DFT results

Within r2SCAN+rVV10, averaged at 300 K, Pb2ZnTeO6 in Fm-3m is found to have an average effective mass of holes of 1.27 m0.
Within r2SCAN, Pr2ScPt2 in Immm is found to have a ρ of 9.67 g/cm^3, an energy relative to the most stable decomposition products of 69 meV per atom and an electronic density of states at the Fermi level N(EF) of 1.00 per eV per atom.
ZrNi4Ir in F-43m was studied in PBE, where its average volume per atom equals 12.9 Å3/atom.
Within VASP (PBEsol with hybrid band edges), GaAs with 20% GaP, doped with 10^18.8 cm⁻³ Be, grown at 900 °C with anion share 0 is found to have a log₁₀ of the hole density in cm⁻³ of 18.79 and a solute supersaturation Δμ of -0.284 eV.
Within r2SCAN+rVV10, Li2SnPoO6 in R3 is found to have a ρ of 6.67 g/cm^3, an energy relative to the most stable decomposition products of 40 meV per atom and an E_coh per atom of 4.21 eV atom⁻¹.
Within r2SCAN, Ba2PbHfO6 in Fm-3m is found to have an average volume per atom of 15.1 Å3/atom.
Within r2SCAN, Ru3Ir5P4 in P-43m is found to have a min. plasma freq. over all directions of 6.98 eV, a highest Drude plasma frequency along any direction of 6.98 eV, a r.m.s. velocity on the Fermi surface of 6.10 10⁵ m/s, a resistivity–MFP product of 7.1 10⁻¹⁶ Ω m², a minimum ρλ over the transport axes of 7.1 10⁻¹⁶ Ω m² and a ρλ along the worst axis of 7.1 10⁻¹⁶ Ω m².
Within r2SCAN, RbNaPd4P4 in Pmc21 is found to have an average volume per atom of 21.8 Å3/atom.
LiPaO3 in R-3m was studied in r2SCAN+rVV10, where its ρ equals 7.72 g/cm^3, its energy relative to the most stable decomposition products equals 25 meV per atom and its E_coh per atom equals 6.83 eV atom⁻¹.
GaAs, doped with 10^18.1 cm⁻³ Zn, grown at 750 °C with anion share 0.2 and 10^−2 bar of hydrogen, annealed at 500 °C was studied in HSE (33% exact exchange) defect energies in mass action, where its log₁₀ of the hole density in cm⁻³ equals 18.03.
ZnTe, doped with 10^19.25 cm⁻³ As, grown at 1000 °C with anion share 0.22 was studied in VASP (PBEsol with hybrid band edges) (remark: in holes, at the solubility limit), where its log₁₀(doping limit/cm⁻³) equals 19.53.
In the lab, BiAsO4 (phase not stated) shows a formation enthalpy of -795.21 kJ/mol (298.15 K). Within r2SCAN+rVV10, BiAsO4 in I41/a is found to have an enthalpy of formation of -1.50 eV atom⁻¹.
Within VASP (PBE+U), the Sb impurity in Ga30In6N36 is found to have a level position in the gap, Et − E_VBM of 0.7420 eV, a capture barrier for holes of 0.289 eV, a DLTS peak temp. of 442 K and a radiative electron trapping coefficient of 1.31 10⁻¹³ cm³/s.
Within r2SCAN+rVV10, Nb3SCl7 in P3m1 is found to have a ρ of 3.82 g/cm^3, an energy relative to the most stable decomposition products of -60 meV per atom and an E_coh per atom of 4.62 eV atom⁻¹.
ZnBeTe2 in Pna21 was studied in HSE06, where its average volume per atom equals 25.4 Å3/atom.
NaNiGe in P4/nmm was studied in r2SCAN+rVV10, where its magnetization M equals 0.00 μB/atom.
Within r2SCAN+rVV10, the CaYbNi4(100) surface in F-43m is found to have a surface energy of 1.68 J/m2.
the MgPdSn(101) surface in Pnma was studied in RPBE, where its RPBE-calculated hydrogen adsorption energy ΔE_H* equals -0.11 eV, its *CO adsorption energy ΔE from RPBE equals -1.12 eV and its DFT-RPBE adsorption energy of atomic hydrogen minus that of CO equals 1.01 eV.
Within VASP (LDA), 20 nm As-doped Si (1×10²⁰ cm⁻³) on B-doped Si (1×10¹⁸ cm⁻³) after annealing at 1000 °C for 2 s is found to have an advance of the dopant front during drive-in of 2.85 nm, a R_□ of 569 Ω/sq, a slope of the dopant profile at the junction of 0.588 nm/decade and an active dopant concentration at the surface of 8.39 10¹⁹ cm⁻³.
Tl2CuAlF6 in Fm-3m was studied in r2SCAN, where its average volume per atom equals 14.1 Å3/atom.
the SrPtCd(100) surface in Pnma was studied in PBE, where its work function equals 2.54 eV.
Mo2GaC MAX phase in P63/mmc was studied in r2SCAN, where its enthalpy of formation equals -0.13 eV atom⁻¹.
Li2BaO2 in C2/c was studied in r2SCAN, where its enthalpy of formation equals -2.22 eV atom⁻¹.
CsLi2(OH)3 in P21/m was studied in r2SCAN, where its average volume per atom equals 11.3 Å3/atom.
Within our DFT code (r2SCAN), ZnTe:Li (45% CdTe, [Li] = 10^20.7 cm⁻³, growth temperature 1000 °C, anion share 1) is found to have a log₁₀ of the hole density in cm⁻³ of 20.42, a log10 of the compensating charge density in e/cm³ of 19.47, a common logarithm of the solubility per cubic centimeter of 21.00 and a solute supersaturation Δμ of -0.0606 eV.
ScAlCO in P63mc was studied in HSE06, where its computed minimum direct band gap equals 3.47 eV and its ρ equals 3.59 g/cm^3.
Within HSE06, LiBaSb in P63/mmc is found to have a computed energy gap of 1.26 eV.
the H2N–Si(NH)–O–Si–H surface dimer under +1.5% strain was studied in PBE, where its sum of the strain and steric energies equals 0.70 eV per dimer.
Within VASP (PBEsol), CuGaO2-based alloy (CuScO2 fraction: 22%, dopant: Mg, doping level: 10^20.46/cm³, growth temp.: 630 °C, anion share: 0.66, Cu share: 1) is found to have a log10 of the compensating charge density in e/cm³ of 15.42.
Zn(pyrazine)2SiF6 at −0.25% strain was studied in r2SCAN-D4 geometry with van der Waals radii, where its largest free sphere diameter Df equals 3.41 Å.
ZrMoRu2P2 in P21/m was studied in PBEsol, where its ρ equals 8.87 g/cm^3 and its electronic density of states at the Fermi level N(EF) equals 0.63 per eV per atom.
Within BEEF-vdW, ZnZrF6 in R-3 is found to have a magnetization M of 0.00 μB/atom.